Calculated properties

At the r²SCAN level, BAsO3 in R3, #146 shows a formation energy of -1.86 eV atom⁻¹.
At the r²SCAN+U level, Ca2Co2O5 in Ima2, #46 shows a formation energy of -2.12 eV atom⁻¹.
According to r²SCAN+rVV10, tantalum oxytrifluoride in P21, #4 has a formation energy of -3.39 eV atom⁻¹.
According to r²SCAN, Fe3Si4As3 in R-3m, #166 has a formation energy of 0.03 eV atom⁻¹.
According to r²SCAN, Li7SbS2 in P3m1, #156 has a formation energy of -1.10 eV atom⁻¹.
According to r²SCAN+rVV10, HgAu2SiSe4 in I222, #23 has a formation energy of -0.22 eV atom⁻¹.
According to PBE+D3, Si(NH3)H3I in P21/m, #11 has a formation energy of -0.29 eV atom⁻¹.
At the r²SCAN level, YZnAl in Imma, #74 shows a formation energy of -0.48 eV atom⁻¹.
According to HSE, CsRb2Bi in Fm-3m, #225 has a formation energy of -0.39 eV atom⁻¹.
According to r²SCAN, La2Lu4O9 in C2/m, #12 has a formation energy of -3.75 eV atom⁻¹.
At the r²SCAN level, KTaF6 in P42/mcm shows a formation energy of -3.51 eV atom⁻¹.
At the r²SCAN level, MgNi8 in Cmmm, #65 shows a formation energy of -0.01 eV atom⁻¹.
At the r²SCAN+rVV10 level, TiMnRuIr in F-43m, #216 shows a formation energy of -0.62 eV atom⁻¹.
According to r²SCAN, YCo3Zn2 in P6/mmm, #191 has a formation energy of -0.17 eV atom⁻¹.
According to r²SCAN+U, Mg2HfO4 in Imma has a formation energy of -3.35 eV atom⁻¹.
At the r²SCAN level, lutetium monosilicide in Pnma, #62 shows a formation energy of -0.85 eV atom⁻¹.